Computed values

Crystal; Space group; Theory; Calculated direct band gap [eV]; Hole effective mass (harmonic mean over directions) [m_e]
RbNa2As; Fm-3m; HSE06; 1.109; 0.262